{"formula": "C10H6O4N4", "sg": "Fmmm", "xc": "r2SCAN+rVV10 shifted to the HSE06 gap", "refractive index along the a axis at 589 nm": 1.54, "b-axis refractive index at 589 nm": 2.23, "n (E ∥ c, λ = 589 nm)": 2.24}
{"formula": "Sr2GdCu2NbO8", "sg": "I4/mcm", "case": "155Gd Mössbauer spectrum", "xc": "DFT (r2SCAN)", "Gd isomer shift relative to the SmPd3 source [mm/s]": 0.56, "e²qQ for Gd [mm/s]": -2.43, "gadolinium electric field gradient (V_zz) [×10²¹ V/m²]": -5.52, "η of the EFG at Gd": 0.00}